## yttrium boride (Y5B) (#14)
r²SCAN results
calculated VBM–CBM gap: 0.0 eV

## chromium nitride (Cr7N) (#129)
r²SCAN results
total magnetic moment per atom: 0.0 μ_B/atom

## TiW2Co intermetallic (#225), (311) slab
PBEsol results
work function φ: 4.0 eV

## rubidium uranium telluride (Rb3UTe4) (#13), (011) slab
r2SCAN+rVV10 results
surface energy γ: 0.3 J m-2

## tantalum cobalt arsenide (TaCoAs2) (#194), (10-11) slab, no spin
r²SCAN results
work function φ: 4.5 eV

## TiMn2 Laves phase
r²SCAN results
bulk modulus K: 88 GPa

## gallium tin vanadium oxide (Ga2SnVO4) (#2)
r2SCAN+U+rVV10 results
maximum atomic magnetic moment μ_max: 1.96 Bohr magnetons
net magnetization: 0.00 T
abs((N_↑ − N_↓)/(N_↑ + N_↓)) at EF: 0.00 %
FM stabilisation energy against the most favourable competing order: -93 meV per magnetic atom

## NbVO4F2 (Pmn21), no spin
r2SCAN+rVV10 results
calculated VBM–CBM gap: 2.5 eV

## Cd3 Ge5 Mg2 P10 (#82), light: 520, lifetime: 1, gap: HSE06, bands: semilocal
HSE06, with r2SCAN's spin-orbit correction results
calculated absorber band gap in the cell: 2.09 eV

## tantalum manganese iron germanide (TaMnFe3Ge) (#186), (21-30) slab
r2SCAN+rVV10 results
work function φ: 4.2 eV

## tantalum nitride (Ta3N4) (#62)
r²SCAN results
total magnetic moment per atom: 0.0 μ_B/atom

## ZnNbF6 (P-1)
r2SCAN+rVV10 results
V/N: 13 Å³/atom

## YFeAsO6 (P1)
r2SCAN+U+rVV10 results
total magnetic moment per atom: 0.0 μ_B/atom

## Co1 Cr1 Ir1 Pd1 Pt1 Zn3 (#115)
r²SCAN results
V/N: 14 Å³/atom

## (012)-oriented ordered Sn0.75Ge0.25 surface (#51)
r²SCAN results
remark: perhaps lowered by a distortion
surface energy γ: 0.7 J m-2

## aluminum titanium oxide (Al2Ti3O5) (#12)
r2SCAN+U results
maximum atomic magnetic moment μ_max: 0.91 Bohr magnetons
net magnetization: 0.00 T

## lithium beryllium phosphide (LiBe4P3) (#107)
r²SCAN results
elastic shear modulus: 29 GPa
Young modulus: 74 GPa

## iron chromium molybdenum oxide (Fe3CrMo2O12) (#2)
r2SCAN+U results
V/N: 12 Å³/atom

## gold molybdenum nitride (AuMoN) (#156)
r²SCAN results
total magnetic moment per atom: 0.0 μ_B/atom

## rutile HfO2 (P42/mnm)
HSE06 results
calculated minimum direct band gap: 5.63 eV
measured: HfO2 (phase not stated): smallest direct gap = 5.9 eV

## gallium oxide (Ga4O3) (#1)
r²SCAN results
formation energy: -1.3 eV atom⁻¹

## tungsten cobalt boride (WCoB) (#62), (001) slab, no spin
r²SCAN results
work function φ: 4.7 eV

## Cd2 Ga3 P3 Se2 (#36)
r2SCAN+rVV10 results
total magnetic moment per atom: 0.0 μ_B/atom

## cobalt copper phosphide (Co6CuP4) (#187)
r²SCAN results
ρ: 7.52 g/cm3
E_hull (compound itself excluded from the hull): 19 meV/atom
cohesive energy (E_coh): 4.58 eV atom⁻¹
Fermi-level density of states: 0.22 per eV per atom

## chromium nickel silicide (CrNiSi) (#62)
r²SCAN results
total magnetic moment per atom: 0.0 μ_B/atom

## titanium tantalum nitride (Ti3Ta2N4) (#5)
r²SCAN results
calculated VBM–CBM gap: 0.0 eV

## sodium calcium manganese telluride (NaCa3Mn4Te8) (#166)
r²SCAN results
calculated VBM–CBM gap: 0.0 eV

## bismuth manganese hafnium sulfide (Bi2MnHfS6) (#12)
r2SCAN+rVV10 results
formation energy: -1.0 eV atom⁻¹

## CuAgBi intermetallic (#1)
r2SCAN+rVV10 results
V/N: 21 Å³/atom

## titanium molybdenum silicide (TiMoSi2) (#4)
r²SCAN results
formation energy: -0.5 eV atom⁻¹

## CuCo2O4 (copper cobaltite) (#141), element: Co
PBEsol+U+V (U and V by linear response) results
PBEsol+U+V max. site moment: 0.75 Bohr magnetons

## Co2NiPt intermetallic (#63)
r²SCAN results
elastic shear modulus: 94 GPa
Young modulus: 247 GPa